Crystal  Space group  Case  Functional  Result
(001)-oriented Ba2GeLa2Se3 surface  Pmma  -  r2SCAN+rVV10  surface energy 0.39 J/m²
MnBe2As2  P-3m1  -  DFT-HSE06  theoretical energy band gap 0.57 eV
ordered WTe1.5Se0.5  Pm  -  DFT-HSE06  theoretical energy band gap 0.00 eV
Y7H2O7F5  C2/m  -  r2SCAN+U ΔSCF, scaled to measurement  estimated lowest 4f→5d absorption energy of Ce³⁺ 2.51 eV
(10-17)-oriented Ca2Cl2F4N6Th5 surface  R-3m  -  r2SCAN+rVV10  surface energy 0.87 J/m²
(100)-oriented Mo2Nb7O9 surface  P4/mmm  -  DFT-r2SCAN  surface energy 1.73 J/m²
AsTe2  C2  -  r2SCAN+D4  shear modulus 8 GPa; Young's modulus of elasticity 20 GPa
Al3CaO16RbSi5  P3  -  r2SCAN+rVV10  incompressibility 60 GPa
Na2Si2O5 (sodium disilicate)  Pccn  -  DFT-r2SCAN  magnetic moment 0.00 Bohr magnetons per atom
Be2NiAl2GeO8  Pmc21  (100) surface  r2SCAN+U  surface energy 1.58 J/m²
chalcopyrite CuBSe2  I-42d  As on Se's site  the study of a defect (r2SCAN, against HSE06's band edges)  energy of formation of the defect with the Fermi energy at the gap centre, in the growth limit that favours it 0.37 eV
BaCs2Hf2O6  I4/mmm  -  DFT-r2SCAN  cell volume per atom 19.0 Å³ per atom